## Pt9ZnGa2 (space group P4/mmm)
r²SCAN results
remark: metallic, and in good metals electrons carry most of the heat
bulk over shear modulus: 2.95
longitudinal sound speed: 4.36 km/s
transverse sound speed: 2.11 km/s
mean sound speed: 2.37 km/s
Debye temperature: 287 K
minimum lattice thermal conductivity: 0.79 W/(m K)